Calculations on a W atom (in C10H24N3W; bonded to 3 N, and to 3 O of the surface) of the adsorbed product of the step O-H* + W(NtBu)2(NMe2)2 → O-W(NtBu)2(NMe2)* + HNMe2 on hydroxyl-covered (0001) face of alpha-Al₂O₃ bearing 15.3 bridged OH groups per square nanometre (θ = 0.73 nm⁻²) with r2SCAN ΔSCF on r2SCAN+rVV10 geometries (remark: not checked against measurements; the product may have lower forms; less sure for a transition metal in a compound) yield a core-level W 4f7/2 binding-energy shift (relative to W bonded to 4 N in gaseous W(NtBu)2(NMe2)2) of -0.98 eV, an initial-state part of the W 4f7/2 shift (relative to W bonded to 4 N in gaseous W(NtBu)2(NMe2)2) of -0.26 eV and a final-state (screening) part of the W 4f7/2 shift (relative to W bonded to 4 N in gaseous W(NtBu)2(NMe2)2) of -0.72 eV.

With r2SCAN ΔSCF on r2SCAN+rVV10 geometries, we obtain for a W atom (in ClW; bonded to Cl, and to 4 Ta of the surface) of reacted WCl5 (split into ClW (on Ta) and 4 × Cl (on Ta)) on pristine Ta(110) (θ = 0.81 nm⁻²) (remark: not checked against measurements; other products may be lower; less sure for a transition metal in a compound) a work-function-corrected W 4f7/2 binding energy shift vs. W with 6 bonded F neighbours in WF₆ vapour (Φ of the adsorbate-free surface added) of -10.53 eV, a tungsten 4f7/2 chemical shift (initial-state part, relative to tungsten bonded to 6 F in WF₆ vapour, after adding the work function of the surface without adsorbates) of -6.21 eV and a final-state (FS) term of the W 4f7/2 CLS (ref. W bound to 6 F in WF₆ gas, adsorbate-free surface WF added) of -4.32 eV.

With HSE06 ΔSCF on r2SCAN+rVV10 geometries, we obtain for a W atom (in F4W; bonded to 4 F, and to 2 O of the surface) of the adsorbed product of the step WF5* → WF4* + F* (earlier: WF6 dissociates at its bond to F) on clean (1̄11)-oriented monoclinic HfO₂ surface (θ = 0.76 nm⁻²) (remark: not checked against measurements; the product may have lower forms; less sure, as electrons probably drifted into a level that the hole pulls down; less sure for a transition metal in a compound) a W 4f7/2 chemical shift referenced to the tungsten atom bonded to 6 F in the free WF₆ molecule of -4.30 eV.

With HSE06 ΔSCF on r2SCAN+rVV10 geometries, we obtain for a W atom (in F4HO2W; bonded to 4 F and O, and to O of the surface) of the adsorbed product of the step O-WF5* + H2O2 → O-WF4(OOH)* + HF (earlier: WF6 binds at O-H and loses F as HF) on OH-terminated α-cristobalite SiO₂(101) bearing 4.9 single Si–OH groups per square nanometer (θ = 0.61 nm⁻²) (remark: not checked against measurements; the product may have lower forms; less sure, as electrons probably drifted into a level that the hole pulls down; less sure for a transition metal in a compound) a W 4f7/2 chemical shift referenced to the tungsten atom bonded to 6 F in the free WF₆ molecule of -2.98 eV.

Calculations on a W atom (bonded to 6 F) of intact adsorbed WF6 on pristine W(110) (θ = 0.88 nm⁻²) with r2SCAN ΔSCF on r2SCAN+rVV10 geometries (remark: not checked against measurements; at best metastable, as a reacted form is lower; less sure for a transition metal in a compound) yield a work-function-corrected W 4f7/2 binding energy shift vs. W with 6 bonded F neighbours in WF₆ vapour (Φ of the adsorbate-free surface added) of -6.82 eV, a tungsten 4f7/2 chemical shift (initial-state part, relative to tungsten bonded to 6 F in WF₆ vapour, after adding the work function of the surface without adsorbates) of -2.18 eV and a final-state (FS) term of the W 4f7/2 CLS (ref. W bound to 6 F in WF₆ gas, adsorbate-free surface WF added) of -4.64 eV.

Calculations on a W atom (bonded to 6 F, and to F of the surface) of intact adsorbed WF6 on F-covered AlN(0001) (3 F per 4 topmost Al) (θ = 1.00 nm⁻²) with PBEsol ΔSCF on r2SCAN+rVV10 geometries (remark: not checked against measurements; the slab has an unscreened polarization field; a bond of the surface opens; less sure, as electrons probably drifted into a level that the hole pulls down; less sure for a transition metal in a compound) yield a W 4f7/2 chemical shift referenced to the tungsten atom bonded to 6 F in the free WF₆ molecule of -0.96 eV.

With PBEsol ΔSCF on r2SCAN+rVV10 geometries, we obtain for a W atom (in F4W; bonded to 4 F, and to 3 Ge of the surface) of the adsorbed product of the step WF5* → WF4* + F* (earlier: WF6 dissociates at its bond to F) on bare Ge(100) slab with p(2×2) dimer buckling (θ = 0.78 nm⁻²) (remark: not checked against measurements; the product may have lower forms; less sure, as electrons probably drifted into a level that the hole pulls down; less sure for a transition metal in a compound) a W 4f7/2 chemical shift referenced to the tungsten atom bonded to 6 F in the free WF₆ molecule of -6.68 eV.

Calculations on a W atom (in F4W; bonded to 4 F, and to Al of the surface) of the adsorbed product of the step WF5* → WF4* + F* (earlier: WF6 dissociates at its bond to F) on bare Al(111) (coverage 0.91 per nm²) with r2SCAN ΔSCF on r2SCAN+rVV10 geometries (remark: not checked against measurements; not fully relaxed in its magnetic state; may be in another magnetic state; the product may have lower forms; less sure for a transition metal in a compound) yield a work-function-corrected W 4f7/2 binding energy shift vs. W with 6 bonded F neighbours in WF₆ vapour (Φ of the adsorbate-free surface added) of -9.90 eV, a tungsten 4f7/2 chemical shift (initial-state part, relative to tungsten bonded to 6 F in WF₆ vapour, after adding the work function of the surface without adsorbates) of -4.67 eV and a final-state (FS) term of the W 4f7/2 CLS (ref. W bound to 6 F in WF₆ gas, adsorbate-free surface WF added) of -5.23 eV.